Compound & System & Method & Remark & Quadrupole coupling C_Q of ⁶⁷Zn [MHz] \\
\hline
amorphous InGaZnO₄ (a-InGaZnO₄) & Zn atom (bonded to 5 O at 1.92 to 2.44 Å), sample 7, generated by quenching, no defect introduced & LAK on r²SCAN geometries & such values missed their lab check; a learned potential made the glass & -28.1 \\